Calculations on a configurationally random alloy of Co0.5Mn0.5Si [No. 198] with r2SCAN yield an alloy mixing energy E_mix of 29.2 meV/atom, an interaction parameter Ω of 0.234 eV per shared site, a net magnetic spin moment μ_spin of 0.52 Bohr magnetons per atom, a mass density of 6.35 g/cc and an excess volume relative to Vegard's law of -0.4 %. Calculations on a (110) slab of RhNb3 [No. 223] (outermost layer Nb, subsurface Rh and, on the other side, outermost layer Nb, subsurface Nb and Rh) with r2SCAN yield an average surface energy of 2.86 J/m^2 and a mean tensile surface stress averaged over in-plane directions of 1.9 N/m. With r2SCAN+rVV10, we obtain for the (10-14) surface of pilsenite (Bi4Te3) [R-3m] (ending in half a plane of Te over Bi) a WF of 4.38 eV. With r2SCAN, we obtain for a dilute Al solute in La3Ni3Zn [Cmcm] (remark: it replaces Zn; with a chemical potential of -0.55 eV for the replaced atom) an enthalpy of solution from the pure element of -0.94 eV. With HSE06, we obtain for a (001) slab of CuBaP2O7 [No. 2] (outermost layer BaO, subsurface PO2, from the bulk band edges) an ionization potential (IP) of 6.98 eV. Calculations on an indium-for-tin substitution (In_{Sn}) in SnHfS3 [No. 62] (under the most favorable growth conditions for the defect) with r2SCAN+rVV10 with HSE06 band edges yield a formation energy for EF in the middle of the band gap of 0.80 eV. With r2SCAN+rVV10 with HSE06 band edges, we obtain for a neodymium-for-zinc substitution (Nd_{Zn}) in zinc bromide (ZnBr2) [No. 142] (under the most favorable growth conditions for the defect) a ΔEf(q = +1) with the Fermi energy at the VBM of -1.06 eV, a ΔEf(q = 0) with the Fermi energy at the VBM of 2.47 eV and a ΔEf(q = -1) with the Fermi energy at the VBM of 6.39 eV. With r2SCAN, we obtain for a (001) slab of Sn4Mn4Pr3 [No. 71] (outermost layer Pr, subsurface 2 Mn and, on the other side, outermost layer PrSn2, subsurface Pr) an average surface energy of 1.17 J/m^2 and a mean tensile surface stress averaged over in-plane directions of 1.1 N/m. With r2SCAN+U, we obtain for a (0001) slab of SnCoTeO6 [No. 163] (outermost layer half a layer of Co, subsurface 3 O, from the bulk band edges) an EA of 5.18 eV. With r2SCAN, we obtain for a configurationally random alloy of Ni21Sn2P4.333B1.667 [No. 225] an alloy mixing energy E_mix of 7.8 meV/atom, an interaction parameter Ω of 0.188 eV per shared site, a net magnetic spin moment μ_spin of 0.03 Bohr magnetons per atom, a mass density of 8.40 g/cc and an excess volume relative to Vegard's law of 0.1 %. Calculations on a configurationally random alloy of Hf(S0.2405Se0.7595)2 [No. 164] with r2SCAN+rVV10 yield a mean first-shell distance R for Hf–S pairs of 2.54 Å and a mean first-shell distance R for Hf–Se pairs of 2.67 Å. Calculations on a (10-1) slab of Na2Ba2B10O19H2 [No. 5] (outermost layer OH (out of BOH), subsurface O, BaBO2, B, B (out of BOH) and BO2, from the bulk band edges) with r2SCAN yield an EA of 1.01 eV. Calculations on helium interstitial migration in rutile germania (charge state 0) with HSE06 yield a [0 0 1] migration barrier of 0.15 eV. With DD-RSH-CAM, we obtain for a carbon-for-arsenic substitution (C_{As}) in GaCdAsS [No. 160] a transition level ε(0/−1) measured from the VBM of 0.04 eV and a transition level ε(0/−1) measured down from the CBM of 1.59 eV. Calculations on an oxygen self-interstitial (O_{i}) in tricadmium silicate (Cd3SiO5) [No. 129] with r2SCAN with HSE06 band edges yield a zero-phonon line for electron capture in charge state +1 of 1.32 eV, a Franck–Condon relaxation energy on electron trapping by the +1 charge state of 1.25 eV, an average vibrational quantum for electron capture by a centre of charge +1 of 94 meV, a lower bound on the HR factor for electron capture at charge +1 of 13.3 and a classical energy barrier to non-radiative electron capture by the defect in charge state +1 of 0.00 eV. Calculations on a sulfur vacancy (V_{S}) in α-terbium(III) sulfide (4c position, (x, y, z) = (0.27, 0.25, 0.2), growth chemical potentials minimizing the defect's E_form) with r2SCAN with HSE06 band edges (remark: further charges may be stable; Its formation energy is below zero at every Fermi level, so either the crystal takes up this defect in bulk, or a competing phase that would limit it isn't listed) yield a ΔEf(q = +2) with the Fermi energy at the VBM of -2.66 eV, a ΔEf(q = +1) with the Fermi energy at the VBM of -1.42 eV and a ΔEf(q = 0) with the Fermi energy at the VBM of -0.11 eV. With r2SCAN, we obtain for a (100) slab of NiCrB3 [No. 63] (outermost layer NiCrB3, subsurface NiCrB3) a site-projected magnetic moment of the outermost Cr atoms of 2.83 Bohr magnetons. Calculations on a (11-21) slab of SnCoTh [No. 189] (outermost layer CoSn, subsurface Th) with r2SCAN yield a WF of 3.96 eV. With r2SCAN+rVV10 with HSE06 band edges, we obtain for a tellurium vacancy (V_{Te}) in Cd4MgTe5 [No. 119] (2c position, (x, y, z) = (0, 0.5, 0.25), growth chemical potentials minimizing the defect's E_form) (remark: further charges may be stable) a formation energy for EF in the middle of the band gap of 1.84 eV. Calculations on a manganese-for-germanium substitution (Mn_{Ge}) in In2GeS4 [No. 62] (under the most favorable growth conditions for the defect) with r2SCAN with HSE06 band edges yield a ΔEf(q = -1) with the Fermi energy at the VBM of 2.31 eV. Calculations on Se on Ge's site in Ge3SeS2 [P21/m] (site 2e at 0.34 0.25 0.83) with r2SCAN+rVV10 with HSE06 band edges (remark: further charges may be stable) yield a transition level ε(0/−2) measured from the VBM of 0.24 eV and a transition level ε(0/−2) measured down from the CBM of 0.66 eV. Calculations on the (010) surface of CuGaSeS [Cc] (ending in Cu over GaSeS, from the bulk band edges) with r2SCAN yield an ionization potential (IP) of 5.19 eV. With r2SCAN, we obtain for a (111) slab of SnVFe2 [No. 225] (outermost layer Fe, subsurface V) a WF of 3.80 eV. Calculations on LiBH4·H2O [No. 14] with r2SCAN+rVV10 yield an average volume per atom of 8.8 A^3/atom. Calculations on N on Te's site in Ag2Al2Te3S [C2] (site 2a at 0 0.7 0) with r2SCAN+rVV10 with HSE06 band edges yield a transition level ε(0/−1) measured from the VBM of 0.07 eV and a transition level ε(0/−1) measured down from the CBM of 2.09 eV. With r2SCAN, we obtain for a neutral magnesium vacancy (V_{Mg}) in β-Mg24Y5 (Wyckoff position 24g (0.14, 0.14, 0.47), Mg-rich limit) a formation energy E_f of 1.16 eV. Calculations on the (110) surface of Sc2MnRh5B2 [P4/mbm] (ending in 2 Mn over ScRh2) with r2SCAN yield a WF of 3.61 eV. With r2SCAN, we obtain for the (110) surface of PtCu3 [Pm-3m] (ending in PtCu over 2 Cu) a WF of 4.69 eV. Calculations on a silicon self-interstitial (Si_{i}) in ilmenite-type magnesium metasilicate with r2SCAN with HSE06 band edges yield a no. of unpaired electrons for defect charge +4 of 0.00, a no. of unpaired electrons for defect charge +2 of 0.00, a no. of unpaired electrons for defect charge +1 of 1, a no. of unpaired electrons for defect charge 0 of 0.00 and a no. of unpaired electrons for defect charge -2 of 0.00. Calculations on a (010) slab of hafnium triselenide (HfSe3) [No. 63] (outermost layer 2 Se, subsurface Hf) with r2SCAN+rVV10 yield a change in distance of the outermost Se atoms from the slab midplane on relaxation of 0.01 Å. Calculations on a molybdenum-for-niobium substitution (Mo_{Nb}) in Nb2Ba4O9 [No. 176] with r2SCAN with HSE06 band edges (remark: further charges may be stable; Its formation energy is below zero at every Fermi level, so either the crystal takes up this defect in bulk, or a competing phase that would limit it isn't listed) yield a full width at half maximum of the emission band at 300 K for hole capture at charge 0 of 0.65 eV. With r2SCAN with HSE06 band edges, we obtain for a chlorine-for-oxygen substitution (Cl_{O}) in Y6TeO12 [No. 148] (crystallographic site 18f, atomic coordinates (0.04, 0.18, 0.89)) a zero-phonon line (ZPL) for hole capture at q = -1 of 2.81 eV, a reorganisation energy λ for hole capture by a centre of charge -1 of 1.14 eV, a mean phonon energy of the q → q + 1 hole-capture transition with q = -1 of 52 meV, a lower-bound estimate of the Huang–Rhys parameter S for hole trapping in charge state -1 of 21.7, a classical NMP hole-capture barrier (initial charge state -1) of 0.61 eV and a luminescence peak if a centre of charge -1 captures a hole radiatively of 1.67 eV.